Simulation summary

Calculations on Ca1 Pd1 Sr1 in No. 62 with DFT-r2SCAN yield an absorption cross section per unit volume of a small sphere in water from 400 to 700 nm of 36 μm²/μm³ and an absorption cross section per unit volume of a small sphere in water from 700 to 1350 nm of 6.7 μm²/μm³.

With DFT-r2SCAN, we obtain for HfZr5Zn4 in P4/mmm an absorption cross section per unit volume of a small sphere in water from 400 to 700 nm of 13 μm²/μm³ and an absorption cross section per unit volume of a small sphere in water from 700 to 1350 nm of 5.3 μm²/μm³.

Calculations on Hf1 Pd3 Zn2 in No. 164 with DFT-r2SCAN yield an absorption cross section per unit volume of a small sphere in water from 400 to 700 nm of 23 μm²/μm³ and an absorption cross section per unit volume of a small sphere in water from 700 to 1350 nm of 5.2 μm²/μm³.

With DFT-r2SCAN, we obtain for Cu2 Mg3 Sc2 in No. 65 an absorption cross section per unit volume of a small sphere in water from 400 to 700 nm of 23 μm²/μm³ and an absorption cross section per unit volume of a small sphere in water from 700 to 1350 nm of 3.2 μm²/μm³.

Calculations on Li1 Nb2 O5 in No. 63 with DFT-r2SCAN yield an absorption cross section per unit volume of a small sphere in water from 400 to 700 nm of 4.6 μm²/μm³ and an absorption cross section per unit volume of a small sphere in water from 700 to 1350 nm of 25 μm²/μm³.

Calculations on La2 P1 Sn1 in No. 63 with r2SCAN+rVV10 yield an absorption cross section per unit volume of a small sphere in water from 400 to 700 nm of 12 μm²/μm³ and an absorption cross section per unit volume of a small sphere in water from 700 to 1350 nm of 6.5 μm²/μm³.

With DFT-r2SCAN, we obtain for Ba2 Ir1 Sn4 Zn3 in No. 115 an absorption cross section per unit volume of a small sphere in water from 400 to 700 nm of 20 μm²/μm³ and an absorption cross section per unit volume of a small sphere in water from 700 to 1350 nm of 6.1 μm²/μm³.

With r2SCAN+rVV10, we obtain for Se1 Te4 Y5 in No. 139 an absorption cross section per unit volume of a small sphere in water from 400 to 700 nm of 25 μm²/μm³ and an absorption cross section per unit volume of a small sphere in water from 700 to 1350 nm of 12 μm²/μm³.

Calculations on Mo5 Nb4 V1 in No. 123 with DFT-r2SCAN yield an absorption cross section per unit volume of a small sphere in water from 400 to 700 nm of 11 μm²/μm³ and an absorption cross section per unit volume of a small sphere in water from 700 to 1350 nm of 3.8 μm²/μm³.

With DFT-r2SCAN, we obtain for Ag2 La1 Sn2 Y1 in No. 156 an absorption cross section per unit volume of a small sphere in water from 400 to 700 nm of 15 μm²/μm³ and an absorption cross section per unit volume of a small sphere in water from 700 to 1350 nm of 2.6 μm²/μm³.

With r2SCAN+rVV10, we obtain for AuSb2As2 in C2/m an absorption cross section per unit volume of a small sphere in water from 400 to 700 nm of 6.8 μm²/μm³ and an absorption cross section per unit volume of a small sphere in water from 700 to 1350 nm of 1.7 μm²/μm³.

Calculations on Au1 Ga1 Pt6 in No. 123 with DFT-r2SCAN yield an absorption cross section per unit volume of a small sphere in water from 400 to 700 nm of 15 μm²/μm³ and an absorption cross section per unit volume of a small sphere in water from 700 to 1350 nm of 3.7 μm²/μm³.

With DFT-r2SCAN, we obtain for YAgO in P4/nmm an absorption cross section per unit volume of a small sphere in water from 400 to 700 nm of 40 μm²/μm³ and an absorption cross section per unit volume of a small sphere in water from 700 to 1350 nm of 3.1 μm²/μm³.

With DFT-r2SCAN, we obtain for WFe2B4 in Immm an absorption cross section per unit volume of a small sphere in water from 400 to 700 nm of 12 μm²/μm³ and an absorption cross section per unit volume of a small sphere in water from 700 to 1350 nm of 4.6 μm²/μm³.

Calculations on Sr2PdAu4Ge3 in P-4m2 with DFT-r2SCAN yield an absorption cross section per unit volume of a small sphere in water from 400 to 700 nm of 22 μm²/μm³ and an absorption cross section per unit volume of a small sphere in water from 700 to 1350 nm of 8.0 μm²/μm³.

Calculations on Ga1 Ge1 Ti2 in No. 11 with DFT-r2SCAN yield an absorption cross section per unit volume of a small sphere in water from 400 to 700 nm of 15 μm²/μm³ and an absorption cross section per unit volume of a small sphere in water from 700 to 1350 nm of 5.6 μm²/μm³.